Computed values

crystal	case	method	remark	result
substitutional Sb on one Si site 0.5 Å below the Si-terminated (112) surface of tetragonal WSi2	-	BEEF-vdW on rescaled rev-vdW-DF2 geometries	the same calculation in rev-vdW-DF2 missed its lab check on pure metals	substitution energy (Sb taken from gaseous SbH3 minus 3/2 H2, Si returned to solid Si) -1.36 eV; segregation energy (from the like site 4.4 Å deep, negative if this site is favored) -2.14 eV
Cl occupying an Al site at the coincidence-site-lattice Σ3 (112)[1-10] symmetric tilt boundary in L1_2 Al₃Sc	one solute per 1.64 nm² of boundary area	DFT (PBEsol)	not checked against measurements	segregation energy from a substitutional site in bulk Al3Sc (negative if bound) (most stable site) -1.27 eV
gaseous FeCp(SiH3)(CO)2	name: dicarbonyl(cyclopentadienyl)(silyl)iron	r2SCAN-D4//ωB97X-D3(BJ)	not checked against measurements; the double hybrid and the other functionals disagree	adiabatic ionization energy 7.71 eV
SiH4 adsorbed on Mo(110) already carrying 10.7 Si adatoms per square nanometre	in-plane cell area 1.12 nm²	rev-vdW-DF2	this method missed its lab check on clean surfaces; an adsorbed state may be short-lived; it may split as it lands; it binds differently on the clean surface	change in adsorption energy from the clean surface (positive if weaker) 2.20 eV
chlorine–barium neutral-atom pair in isolation	sign convention: + for a positive Ba end, state: lowest found	scalar-relativistic r2SCAN	-	dipole moment (0.25 Å apart) 0.17 D; dipole moment (0.3 Å apart) 1.07 D; dipole moment (0.35 Å apart) -0.03 D; dipole moment (0.4 Å apart) -3.02 D; dipole moment (0.45 Å apart) -4.75 D; dipole moment (0.5 Å apart) -4.16 D
thermal ALD of Ru on Ru(0001) from Ru(CH3)Cp(CO)2, then chd	doses: 10 Pa for 2 s then 100 Pa for 10 s, with 5 s purges, chd: 1,3-cyclohexadiene	a mean-field microkinetic model on rev-vdW-DF2 (worse than guessing on published processes)	this model missed its lab check; the model has no sink for the precursor's carbon, so any that stays limits growth; no growth of Ru, with solid C favoured; that may be false, as this functional puts deposition too far uphill	net Ru growth per cycle (100 °C) 0.00 atoms/nm²; net Ru growth per cycle (200 °C) 0.00 atoms/nm²; net Ru growth per cycle (300 °C) 0.00 atoms/nm²; net Ru growth per cycle (400 °C) 0.00 atoms/nm²
reaction iPr-amd* → CH3CH(CH3)NC(CH3)NC(CH3)CH3* + H* on Co/Si-terminated CoSi(100)	iPr-amd: N,N'-diisopropylacetamidinate	RPBE//rev-vdW-DF2	not checked against measurements	reaction energy (each species adsorbed separately) 0.63 eV
clean Cu(111) single-crystal surface	ordered monolayer of the carboxylic acid C19H38O2 (R-COOH → RCOO* + ½ H2, R = octadecyl), molecules packed at 5.21 per nm², 2 to a cell	BEEF-vdW on rev-vdW-DF2 geometries	this kind of calculation missed its lab check; such changes were mostly too negative	change in work function on coating -0.84 eV
a-C:H network whose H atomic fraction is 36% (represented by C96H54)	reaction C=C + HF → C(F)-CH of one molecule with one C=C bond, average of 3 typical bonds	r2SCAN+rVV10	barely checked against measurements; the glass is a bond-switching model; probably about 0.2 eV too low, to judge by coupled cluster on molecules	transition-state energy (relative to the free gas and the empty glass) 1.74 eV; activation barrier (from the molecule's lowest state beside the bond) 1.74 eV
SiMe3Cl adsorbed on chlorinated monoclinic HfO2(-111), with 2.3 terminal Cl and 6.9 bridging Cl per nm²	molecularly adsorbed at 0.76 per nm²	r2SCAN+rVV10	not checked against measurements	adsorption energy (negative if bound) -0.41 eV
the aqueous cleavage of the Si-N bond of Si(NH2)2F-NHSiH3 (a cluster model of silicon nitride) by F⁻	2 further explicit waters, etchant at 1 mol/L, an alternative to the lowest path found, associative path	ωB97M-V/C-PCM//B3LYP-D4	this method missed its lab check; ωB97M-V's Si-N barriers are far below those from measured etch rates	Gibbs energy barrier at 25 °C (largest rise from the reactants or any minimum reached first) 67.4 kJ/mol
wurtzite Ga0.75Sc0.25N doped with 8.33% Lu on the cation sites	fully relaxed, single Ga32Sc12Lu4N48 SQS	r2SCAN+rVV10	-	mean Born effective charge of Ga (perpendicular to c) 2.71 e; mean Born effective charge of Ga (along c) 2.80 e; mean Born effective charge of Lu (perpendicular to c) 2.84 e; mean Born effective charge of Lu (along c) 3.20 e; mean Born effective charge of Sc (perpendicular to c) 3.04 e; mean Born effective charge of Sc (along c) 3.34 e
CH3CHCH2* → CH3CHCH* + H* step on the Ni-terminated δ-Ni2Si(100) slab (axes b < a < c)	-	r2SCAN+rVV10//rev-vdW-DF2	the same calculation in rev-vdW-DF2 missed its lab check	activation barrier from the adsorbed reactant 0.90 eV; energy of the transition state relative to the gas-phase reactant -0.65 eV
Si	Sb-vacancy complex (Sb_Si–V_Si), charge 0, spin 1/2, about Cs symmetry, nucleus: Sb with 3 Si at 2.57 to 2.59 Å, part of the defect, 3.58 Å from the atom with the most spin	r2SCAN on HSE06 geometries	the ground state is unsure; the isotropic part lacks core polarization; in a test radical the isotropic part was over 25% off the all-electron value	isotropic ¹²¹Sb hyperfine coupling a 436 MHz; axial ¹²¹Sb hyperfine coupling b (A∥ = a + 2b) -12.5 MHz
aqueous Sc(OH)F(H2O)-OSc(OH)2(H2O) + HF + H3O⁺ reaction (Sc–O cleavage, Sc2O3 cluster model)	pathway with the new ligand coordinating to the metal first, 3 additional explicit waters, preformed etchant complex at 1 mol/L	r2SCAN-D4/SMD//B3LYP-D4	this method missed its lab check; the metal has fewer neighbors than in many solids, so may react far more easily than its film; the metal may hold too few waters; ωB97M-V's barriers on metals are below measured ones; forms with a further bridge, which can be much lower, were left out	Gibbs energy barrier at 25 °C (largest rise from the reactants or any minimum reached first) 45.3 kJ/mol; log10 of the Eyring rate per bond in s⁻¹ (25 °C, 1 mol/L of preassociated etchant) 4.9
amorphous SiO2 slab bearing 4.1 OH per square nanometer of surface	band of the Si-O stretch of OH bonded to Si (mixed with the bend of OH bonded to Si; motion of the slab's own bonds; one mode per cell) at the reacting site after the step O-H* + SiCl4 → O-SiCl3* + HCl, in-plane cell area of 1.5 nm²	DFT (PBEsol)	such values missed their lab check in r2SCAN+rVV10; one small patch, and a learned potential made the glass; the product may have lower forms	harmonic wavenumber 887 cm-1
the aqueous conversion of [Zn(C2H8N2)2(H2O)2]²⁺ (octahedral, singlet, ligand bound by 4 amine N) to [Zn(C2H8N2)2]²⁺ (tetrahedral, singlet, ligand bound by 4 amine N)	balanced by liquid water; ligand, in any protonation state: ethylenediamine	r2SCAN-D4/SMD//B3LYP-D4 with no outer waters	not checked against measurements	standard Gibbs energy change at 25 °C -6.5 kJ/mol
aqueous Si-N acid hydrolysis of Si(NH2)(OH)2-N(SiH3)2 (SiN cluster model) with H3O⁺	3 additional explicit water molecules, 1 M etchant, associative mechanism	PBE0-D3(BJ)/SMD//B3LYP-D4	this method missed its lab check	Gibbs energy of the fourth transition state relative to the separated reactants (Si-N breaks, 25 °C) -0.4 kJ/mol; Gibbs energy of the product complex relative to the separated reactants (25 °C) -31.7 kJ/mol
amorphous InGaZnO4 (cooled at 270 K/ps)	Zn atom (bonded to 4 O; to 5 O without the defect; 2.23 Å from the defect) at an O vacancy (charge 0; the missing O was bonded to 2 In, 1 Ga and 1 Zn; nearest metals Ga at 1.5 Å, Zn at 2.2 Å, In at 2.3 Å, In at 2.8 Å and Ga at 3.3 Å)	r2SCAN meta-GGA	not checked against measurements; a learned potential made the glass; with the core hole its sign may differ	initial-state Zn 1s binding-energy shift (relative to its element's mean in the defect-free film) 0.39 eV; initial-state Zn 1s binding-energy shift (relative to the same atom without the defect) 0.04 eV
gas-phase reaction [ScMe3]2 → 2 ScMe3	-	PBE0-D3(BJ)	not checked against measurements	dissociation enthalpy at 298 K 214.3 kJ/mol; reaction entropy at 298 K and 1 bar 217 J/(mol K)
Cl substituted for one Mo atom 2.3 Å beneath the Mo/Si-terminated tetragonal MoSi2(110) surface	chlorine relaxes away from the ideal site	BEEF-vdW on rescaled rev-vdW-DF2 geometries	the same calculation in rev-vdW-DF2 missed its lab check on pure metals; a host atom moved far off its site; metastable, as a structure with a displaced host atom lies over 1 eV lower	substitution energy (Cl taken from gaseous HCl minus ½ H2, Mo returned to solid Mo) 6.88 eV; segregation energy (from the like site 4.6 Å deep, negative if this site is favored) -0.38 eV
uncovered (110) face of tungsten	surface W atom (bonded to 10 W, and to S of the adsorbate; level with the adsorbate-free surface's top heavy atom) beside reacted MeSO3H (split into CH3O2S (on W) and OH (on W)), adsorbed at an areal density of 0.88/nm²	r2SCAN on r2SCAN+rVV10 geometries	other products may be lower	Bader charge of W (ground state) 0.12 e; Bader charge of W (with the core hole, counting its charge) -0.47 e
surface reaction CH3CH(CH2)CH2_ads → CH3C(CH2)CH2_ads + H_ads on IrAl(110), Al/Ir termination	-	rev-vdW-DF2	-	C-H distance in the transition state (breaking bond) 1.25 Å; magnitude of the transition state's imaginary frequency (rigid slab) 71 cm-1; net Bader charge on the adsorbate in the transition state -0.35 e; zero-point correction to the forward barrier -0.08 eV
[Ru(CN)(H2O)5]²⁺ dissolved in water	octahedral, doublet, ligand bound by 1 C; ligand, in any protonation state: cyanide	ωB97M-V/SMD//B3LYP-D4 with 12 explicit outer waters	-	total intrinsic atomic orbital charge on the outer waters 0.84 e
interstitial H in non-crystalline Ga-Zn oxide of metal ratio Ga:Zn = 5:1	-1 charge state, OH with O bonded to Ga×2 (2.01/2.11 Å) and Zn (2.19 Å), d(H···O) = 2.42 Å to the next O	r2SCAN meta-GGA	a learned potential made the glass; this method's wavenumbers just missed their lab check	harmonic O-H stretch wavenumber 3728 cm-1; O-H bond length 0.967 Å; Bader charge of H 0.58 e
the gas-phase reaction GaMe2(StBu) → GaMe2(SH) + Me2C=CH2	-	CCSD(T)//PBE0-D3(BJ)	not checked against measurements	reaction enthalpy at 298 K 67.7 kJ/mol
monoclinic (P21/c) HfO2 with Zr on 50% of the cation sites, with the dopants filling adjacent cation planes in turn, normal to the polar phase's a axis	stress-free, Hf16Zr16O64 cell	DFT (PBEsol)	not checked against measurements	energy relative to the polar Pca21 phase -56.6 meV per formula unit
Si(nPr)(OMe)3 adsorbed on amorphous Si3N4 with 4.3 NH2 and 4.3 NH per nm²	molecularly adsorbed at 0.43 per nm²	rev-vdW-DF2//r2SCAN+rVV10	not checked against measurements; one small patch, and a learned potential made the glass; the surface is metastable, as it has a lower form	adsorption energy (negative if bound) -0.78 eV
Br⁻ + ScBr(NH2)⁺ ion-pair channel of gas-phase ScBr2(NH2) under electron impact	-	CCSD(T)//ωB97X-D3(BJ)	not checked against measurements	thermochemical threshold energy at 0 K 7.91 eV
a-InGaZnO (In:Ga:Zn = 2:1:1)	O atom (bonded to 2 In and 1 Ga; 2.86 Å from the defect) at an O vacancy (charge 0; the missing O was bonded to 2 In, 1 Ga and 1 Zn; nearest metals Ga at 1.7 Å, In at 2.0 Å, In at 2.2 Å, Zn at 2.2 Å and Zn at 3.1 Å)	r2SCAN meta-GGA	not checked against measurements; a learned potential made the glass; it may ionize in a larger cell; with the core hole its sign may differ	initial-state O 1s binding-energy shift (relative to its element's mean in the defect-free film) -0.59 eV; initial-state O 1s binding-energy shift (relative to the same atom without the defect) 0.19 eV
isolated slab of 6 cation layers cleaved from bulk Fm-3m fluorite CeO2 parallel to (100)	H2O uptake: 1 per 29 Å² per face	one-shot HSE06 on r2SCAN+rVV10 orbitals and geometries	this method missed its lab check; sensitive to the arrangement of H; the k-mesh can miss a band edge	ionisation energy (from the bulk band edge, mean of both faces) 7.25 eV
solid Ti(C15H28N3)(NMe2)3 (C15H28N3 has SMILES CN(C)C(=NC1CCCCC1)[N-]C1CCCCC1)	molecular crystal, sp. gr. P21/c, Z(primitive) = 4	rev-vdW-DF2	this method missed its lab check on differences between like compounds; this functional's sublimation energies depend on the pseudopotentials	static sublimation energy (no vibrations) 143.7 kJ/mol; sublimation enthalpy at 298 K 140.1 kJ/mol; energy to separate the crystal into unrelaxed molecules 150.9 kJ/mol; energy change of a free molecule on relaxing from its shape in the crystal -7.2 kJ/mol